Simulation summary

Q: What does r²SCAN give for the Pd<sub>Rh</sub> defect (next to 6 Rh and 6 Ru) in Ru<sub>3</sub>RhPt [P3m1] (25% Pd)?
A: The mean density of states in a window of roughly ±0.4 eV centred on E<sub>F</sub> is 1.049 states/eV per atom.

Q: What does HSE06 give for the neutral C<sub>i</sub> defect in Ca<sub>8</sub>AuBi<sub>5</sub> [I-4] (28-atom cell, from the pure elements) (remark: doubtful: it includes the strain energy of another functional's geometry)?
A: The formation enthalpy is 3.5 eV.